Calculated properties

Calculations on monolayer GaSe on a polar monolayer of α-In2Se3-type Al2Se3 (1×1 on 1×1 cells, the polar layer strained to fit, the polar layer's dipole towards GaSe, which lies on its fourfold side) with rev-vdW-DF2 with spin-orbit coupling (remark: not checked against measurements) yield an E_CBM(GaSe) − E_CBM(polar layer) of -0.822 eV and a conduction band edge E_c of GaSe with respect to the vacuum level beneath the polar layer of -5.758 eV.